Calculated properties

compound; case; theory; remark; bond length O-C [Å]; bond length O-Hf [Å]; height above the adsorbate-free surface's top heavy atom [Å]
OH-terminated amorphous SiO2 (4.1 OH nm⁻²); "O atom (in C8H20HfO4; bonded to C and Hf; one of 3 alike) of reacted Hf(OEt)4 (split into C6H15HfO3 (on O) and C2H5O (on Si)), surface concentration Γ = 0.34 nm⁻²"; r2SCAN+rVV10; "one small patch, and a learned potential made the glass; the surface is metastable, as it has a lower form; other products may be lower"; 1.41; 1.91; 1.2